Computed values

Q: What does r²SCAN give for MnRh2Te2Se2 (space group C2/m) (at 600 kelvin) (remark: metallic, and in good metals electrons carry most of the heat; the lattice part leaves out scattering by electrons, so may be too high)?
A: The a-axis lattice thermal conductivity is 1.1 W m⁻¹ K⁻¹, the lattice contribution to the b-axis thermal conductivity is 2.3 W m⁻¹ K⁻¹ and the c-axis lattice thermal conductivity is 1.8 W m⁻¹ K⁻¹.

Q: What does r2SCAN with spin–orbit coupling give for holes in Ge4TeSe3 (space group Pmn21) (remark: The undoped crystal's own electrons and holes change the coefficient by 10 μV/K or more up to 10¹⁸ per cm³ at 600 K and up to 10¹⁹ at 900 K, and the second set's often at heavier doping and lower temperature too. Those values hang on the gap, and on giving electrons and holes the same relaxation time. r2SCAN usually makes a gap too narrow. HSE06 gives these bands a gap of 0.81 eV)?
A: The Seebeck coefficient S at T = 600 K and doping concentration 1e+18 cm⁻³ is 590 μV K⁻¹, the Seebeck coefficient S at T = 600 K and doping concentration 1e+19 cm⁻³ is 412 μV K⁻¹, the Seebeck coefficient S at T = 600 K and doping concentration 1e+20 cm⁻³ is 230 μV K⁻¹ and the Seebeck coefficient S at T = 600 K and doping concentration 1e+21 cm⁻³ is 94 μV K⁻¹.

Q: What does HSE06 with spin–orbit coupling give for p-type conduction in Lu(OH)2Cl (space group P2_1/m)?
A: The Seebeck coefficient S at room temperature and doping concentration 1e+18 cm⁻³ is 587 μV K⁻¹, the Seebeck coefficient S at room temperature and doping concentration 1e+19 cm⁻³ is 390 μV K⁻¹, the Seebeck coefficient S at room temperature and doping concentration 1e+20 cm⁻³ is 204 μV K⁻¹ and the Seebeck coefficient S at room temperature and doping concentration 1e+21 cm⁻³ is 74 μV K⁻¹.

Task: estimate the r2SCAN with spin–orbit coupling result for K4BeP2 (space group R-3m).
Answer: intrinsic electrical conductivity divided by the relaxation time at 900 K 0.00084 ×10¹⁸ per Ω m s

Q: What does HSE06 with spin–orbit coupling give for conduction-band electrons in ordered In0.875Al0.125Sb (space group F-43m)?
A: The maximum S²σ/τ at 600 K for abs(S) ≥ 100 μV/K is 1.8 ×10¹⁰ W/(m K² s).

Task: estimate the r2SCAN+rVV10 result for Ga4BiAs3 (space group Amm2).
Answer: mean onsite force constant of the gallium atoms 139 N/m, mean onsite force constant of the bismuth atoms 178 N/m and mean onsite force constant of the arsenic atoms 160 N/m

Q: What does r2SCAN with spin–orbit coupling give for p-type conduction in Ge3(PO4)F3 (space group P1)?
A: The peak relaxation-time-normalized power factor at room temperature is 10 ×10¹⁰ W/(m K² s), the peak relaxation-time-normalized power factor at 600 K is 20 ×10¹⁰ W/(m K² s) and the peak relaxation-time-normalized power factor at 900 K is 23 ×10¹⁰ W/(m K² s).

Task: estimate the r²SCAN result for MgSnF6 (space group R-3).
Answer: frequency of the highest polar LO mode 667 cm^-1